Computed values

Calculations on the reaction HfCl* + F* + SiCl4(g) → HfCl2* + SiFCl3(g) at a top Hf atom (originally bonded to 6 F; already out on the surface, 6.3 Å from its lattice site) on fluorinated m-HfO₂(1̄11), F areal density 18.3 × 10¹⁴ cm⁻² (with surface reconstruction, 1.31 nm² surface cell) with HSE06-D3(BJ)//r2SCAN+rVV10 (remark: not checked against measurements; the surface has many rebuilt forms, and lower ones may exist; the surface is metastable, as it has a lower form) yield a reaction energy of the ligand's uptake of -0.28 eV.